DFT results

* polar orthorhombic (Pca21) ZrO2 with Mg on 6.25% of the cation sites and Mo on 6.25% of the cation sites, stress-free, one quasi-random Zr28Mg2Mo2O64 cell: DFT (PBEsol) (remark: not checked against measurements) mean optical dielectric constant 5.68
* amorphous In-Ga-Zn oxide (In:Ga:Zn = 3:1:1), O atom (bonded to 2 In, 1 Ga and 1 Zn at 1.89 to 2.28 Å), defect-free, quenched sample 7: HSE06 on r2SCAN geometries (remark: such values missed their lab check; a learned potential made the glass) ¹⁷O NMR quadrupolar coupling parameter C_Q 2.46 MHz
* Au(100) + 5.9 S/nm² (adsorbed on the bare surface), removal of one surface atom as Au(g), 1.34 nm² cell: r2SCAN+rVV10 (remark: not checked against measurements; a rebuilt layer, which a real surface needn't reach; an upper bound) energy required for removal at the least strongly held site found, any ligands being taken from the surface 4.16 eV
* gas-phase protolysis of Ir(cod)Cp by N$_2$H$_4$ to Ir(NH$_2$NH)(cod) + C5H6, cod: 1,5-cyclooctadiene: ωB97X-D3(BJ) first reactant's reacting Ir–C bond length 2.19 angstrom, Mayer's bond order for the reacting iridium-carbon bond in the first-listed reactant 1.99, q(Ir) (Hirshfeld, reactant 1) 0.19 e, r(H-N) for the reacting bond of reactant 2 1.02 angstrom, MBO of the reacting H–N bond in reactant 2 0.99
* dimerized Si(100) (2×1) fully covered by NH$_2$/H pairs, one per dimer, with the NH$_2$ groups in line along one side of the row, Si atom (bonded to 4 Cl, and to N of the surface) of intact adsorbed SiCl4, coverage 0.85 per nm²: r2SCAN+rVV10 minimum bond distance r$_{min}$(Si–Cl) 2.08 angstrom, max. Si-Cl bond distance 2.13 angstrom, Si(adsorbate)-N(surface) bond distance 1.99 angstrom, height along the surface normal, measured from the adsorbate-free slab's topmost heavy atom 1.4 angstrom
* bilayer of BiTeCl (Te-Bi-Cl from the bottom) in AbC AcB stacking, sites lettered from the bottom, anions in capitals: optB86b-vdW (remark: not checked against measurements; sensitive to the choice of valence shells) van der Waals gap (distance between facing atomic planes) 3.023 angstrom
* reaction Ru(Me-amd)2(CO)2* → Ru(Me-amd)2(CO)* + CO* on Ru(0001) precovered with 5.7 NH per nm², 1.59 nm² cell, Me-amd: N,N'-dimethylacetamidinate: RPBE//rev-vdW-DF2 (remark: the reactant is unbound in this method, so this means little) energy barrier for the surface reaction from the adsorbed initial state 0.25 eV
* cubic scandium(III) oxide (space group Ia$\bar{3}$), strontium incorporated on the scandium sublattice (Sr$_\text{Sc}$), on the 8a site with 6 O neighbours at a mean 2.12 Å: r2SCAN with HSE06 band edges + a polaron self-interaction correction (remark: a lower state may be missing; a charge may not be stable; the host's gap may be too narrow; the carriers probably lie mostly on the host's atoms; this method missed its lab check) (-1/0) defect level above the top of the valence band 0.98 eV, (-1/0) defect level below the bottom of the conduction band 4.71 eV
* wurtzite GaN (space group P63mc), Cd on Ga's site next to Ge on Ga's site, charge +1, spin 1/2, about C1 symmetry, nucleus: Ga with 4 N at 1.93 to 1.97 Å, 5.16 Å from the atom with the most spin: r2SCAN on HSE06 geometries (remark: the isotropic part lacks core polarization; in a test radical the isotropic part was over 25% off the all-electron value) ⁶⁹Ga isotropic hyperfine coupling -23.6 MHz, Ga-69 dipolar hyperfine constant A$_{dip}$ (A∥ = A$_{iso}$ + 2A_dip) 2.76 MHz
* alpha-aluminium oxide (space group R$\bar{3}$c), magnesium–zirconium defect pair (Mg$_\text{Al}$–Zr$_\text{Al}$), in its lowest form at each charge: HSEsol (remark: not checked against measurements) (0/+1) defect level above the top of the valence band 0.35 eV, rate of change with pressure of E$_T$ − E$_V$ for the (+1/0) level -7 meV/GPa, pressure coefficient of E$_C$ − ε(+1/0) 56 meV/GPa
* a-InGaZnO (In:Ga:Zn = 2:3:1), O atom (bonded to 1 In, 1 Ga and 1 Zn; to 1 In, 1 Ga and 2 Zn without the defect; 3.25 Å from the defect) at an O vacancy with one H 4.2 Å away (charge -1; as H on metal; the missing O was bonded to 2 In and 2 Ga; the metals nearest to the vacant site are In at 1.6 Å, Zn at 1.8 Å, Ga at 1.9 Å, Ga at 3.1 Å and Ga at 3.6 Å): HSE06 on r2SCAN geometries (remark: such values missed their lab check; a learned potential made the glass; it may ionize in a larger cell; metals trap two of the electrons, and in HSE06 such forms are almost never as stable as charge +1) ¹⁷O NMR quadrupolar coupling parameter C_Q 5.86 MHz
* aqueous HF$_2$⁻-mediated cleavage of Si-O in SiF$_3$-OAl(OH)$_3$⁻, a cluster mimicking Al silicate, 3 further explicit waters, etchant at 1 mol/L, associative path: ωB97M-V/C-PCM//B3LYP-D4 (remark: this method missed its lab check; continuum solvation is poor at so high a charge; another path, with a much lower barrier, may be taken instead; the metal has fewer neighbors than in many solids, so may react far more easily than its film; the metal may hold too few waters; forms with a further bridge, which can be much lower, were left out) ΔG‡ at 25 °C (maximum rise in G from the reactants or any prior minimum) 36.5 kJ mol⁻¹, log10(k$_{Eyring}$/s⁻¹) per bond at 25 °C with 1 mol/L etchant 6.4
* clean (111) surface of copper, C atom (in CH3Al; bonded to 3 H and Al) of the adsorbed product of the step AlMe2* → AlMe* + Me* (earlier: AlMe3 monomer dissociates at its bond to Me), coverage 1.14 per nm²: PBEsol ΔSCF on r2SCAN+rVV10 geometries (remark: not checked against measurements; the product may have lower forms; the hole is probably overscreened in this small cell) ΔBE(C 1s) vs. C bonded to 3 H and Al in AlMe3(g) (adsorbate-free surface work function added) -0.67 eV
* niobium diboride (space group P6/mmm), calcium diffusion by exchange with a vacancy, on Nb's site, paired with a vacancy of Nb: PBEsol on r2SCAN geometries (remark: not checked against measurements; activation energies built on it missed their lab check) migration energy in the (001) plane 6.47 eV, upper bound on the migration barrier for three-dimensional diffusion 9.36 eV, highest saddle-point energy for solute jumps, relative to the most stable solute–vacancy pair 4.73 eV
* otherwise H-terminated Ge(001)-(2×1), reaction Ge2H6(g) → Ge2H5* + H* (dissociative adsorption; Ge2H5 goes to the Ge atom and H to the Sn atom) at the two atoms of one dimer (bare Ge and bare Sn), 2.56 nm² cell: transition-state theory on rev-vdW-DF2//r2SCAN+rVV10 (remark: r2SCAN+rVV10 missed its lab check on barriers) log10 of the rate in s⁻¹ per unoccupied site for gas-phase reactant at 1 Torr crossing the barrier at 300 °C -1.6, log10 of the rate in s⁻¹ per unoccupied site for gas-phase reactant at 1 Torr crossing the barrier at 400 °C -1.1, log10 of the rate in s⁻¹ per unoccupied site for gas-phase reactant at 1 Torr crossing the barrier at 500 °C -0.7, log10 of the surface reaction rate constant in s⁻¹, starting from the adsorbed state, at 300 °C 5.7, log10 of the surface reaction rate constant in s⁻¹, starting from the adsorbed state, at 400 °C 6.7, log10 of the surface reaction rate constant in s⁻¹, starting from the adsorbed state, at 500 °C 7.5
* amorphous In-Zn oxide (In:Zn = 1:3), O atom (bonded to 4 Zn; 3.23 Å from the defect) at interstitial H (charge +1; as a hydroxyl; nearest metals Zn at 2.4 Å, Zn at 2.4 Å, Zn at 2.5 Å, Zn at 2.5 Å and In at 3.0 Å): DFT (r2SCAN) (remark: not checked against measurements; a learned potential made the glass; includes a lasting rearrangement of the glass; without the cell's charged background, about 0.2 eV higher per unit of positive charge; with the core hole its sign may differ) O 1s BE shift (initial state only) vs. mean O BE of the defect-free film -0.31 eV, initial-state O 1s core-level shift (CLS) from the same atom's binding energy in the pristine structure 0.07 eV